DFT results

transition-state theory on optB88-vdW//r²SCAN+rVV10 (no better than guessing on published processes) gives the initial uptake of tricarbonyl(trimethylenemethane)ruthenium with no inhibitor on clean tungsten (110) versus OH-terminated amorphous SiO2 (4.1 OH/nm²) (partial pressure of the precursor: 10 Pa) (remark: r2SCAN+rVV10 missed its lab check on sticking probabilities; first steps on ideal surfaces, not a film's selectivity; one patch of a glass that a learned potential made; the limits are for a further step that takes 1 s or no time; the reference surface relaxed to a lower form; the slab has a lower form; this approach missed its lab check on selectivity; uptake on W(110) may be too high) a minimum log10 ratio of the uptake rate on W(110) to that on SiO2 at 250 °C of 4.7, a minimum log10 ratio of the uptake rate on W(110) to that on SiO2 at 350 °C of 4.8, an upper limit of log10 of the uptake rate on W(110) over that on SiO2 at 250 °C of 6.9 and an upper limit of log10 of the uptake rate on W(110) over that on SiO2 at 350 °C of 8.7.